Computed values

Q: What does PET-OMat-S (machine-learned potential) give for Ta4Pd5Pt (Cmmm)?
A: The lowest zone-centre optic mode frequency (negative when imaginary) is 75.05 1/cm.

Q: What does r2SCAN give for orthorhombic In2GaN3 (Imm2) (remark: without LO-TO splitting)?
A: The highest-frequency Γ mode without LO–TO splitting is 630 1/cm.

Task: estimate the PBEsol result for PbTiO3 (P21/m).
Answer: modulus of rigidity (Hill average) 32.42 GPa, Hill-averaged Young's modulus 79.61 GPa, polycrystalline Poisson's ratio ν (Hill average) 0.228, v_L (polycrystal) 3.723 km s⁻¹ and transverse elastic wave velocity in the polycrystal 2.211 km s⁻¹
In experiments on PbTiO3 (P4mm), the Young's modulus is 81 GPa (298 K). In experiments on PbTiO3 (phase not stated), the Poisson's ratio is 0.2 (approximate, ceramic with PbTiO3 main phase).

Q: What does r2SCAN give for tetragonal Fr2RbBiH2F4 (I4/mmm) (remark: doubtful: the cell and its end members may not have kept one structure)?
A: The mixing energy relative to Fr2RbBiF6 and Fr2RbBiH6 in the Fm-3m structure is 28.04 meV per atom.

Q: What does HSE06 give for trigonal Ca2Au2PBi (P3m1) (at 4 GPa)?
A: The theoretical band gap is 0.00 eV.

Task: estimate the r2SCAN result for tetragonal PdAg3Zn4 (P4/mmm) (remark: without LO-TO splitting).
Answer: highest-frequency Γ mode without LO–TO splitting 176 1/cm

Q: What does PET-OMat-S (machine-learned potential) give for monoclinic Ga3AlPSb3 (Cm) (+1% biaxial strain in the (010) plane)?
A: The lowest zone-centre optic mode frequency (negative when imaginary) is 46.39 1/cm.

Task: estimate the LDA result for orthorhombic VWIrNi (Pmmm).
Answer: average volume per atom 12.9 Å³ per atom

Task: estimate the HSE06 result for triclinic Sc2TaNbO8 (P-1).
Answer: mean bond length at the Nb site for 6-fold coordination 1.981 Å

Task: estimate the HSE06 result for rhombohedral In4AlP2As3 (R3m).
Answer: m_e* 0.07 m₀

Q: What does PBEsol give for monoclinic CaIn2S3O (Cm) (on the lattice of CaBi2S3O)?
A: The average distance from each atom to its closest neighbor is 2.459 Å and the average of the 6 shortest interatomic distances from the In site is 2.636 Å.

Q: What does HSE06 give for orthorhombic ScGaAl2N4 (Cmmm) (-1.5% uniaxial strain along [100])?
A: The lattice parameter along the a axis is 5.849 Å, the b-axis lattice constant is 8.465 Å, the lattice parameter c is 2.988 Å, the D_calc is 5.043 g cm⁻³, the average distance from each atom to its closest neighbor is 2.080 Å and the min. Al–1NN distance is 2.091 Å.